First-principles data

We ran transition-state theory on optB88-vdW//r²SCAN+rVV10 on the reaction [C4H12NSi]* + Ru(acac)2(CO)2 → [C4H12NSi]Ru(acac)2(CO)* + CO (Ru(acac)2(CO)2 = bis(acetylacetonato)dicarbonylruthenium) at a full inhibitor layer of bis(dimethylamino)dimethylsilane (bound by SiMe2(NMe2)2 + H* → SiC4H12N* + C2H7N; 0.7 per nm²) on methyl-terminated amorphous SiO₂ with residual OH (2.8 Si-CH₃ and 1.4 OH per nm²), a model of SiOCH (at a gas pressure of 10 Pa, in a 1.45 nm² simulation cell) (remark: not checked against measurements; one patch of a glass that a learned potential made; the slab may have a lower form; with estimated vibrations) and found that its log10 of the net rate per site in s⁻¹, ignoring competing reactions (150 °C) is -17.0, its log10 of the net rate per site in s⁻¹, ignoring competing reactions (250 °C) is -14.4 and its log10 of the net rate per site in s⁻¹, ignoring competing reactions (350 °C) is -12.6.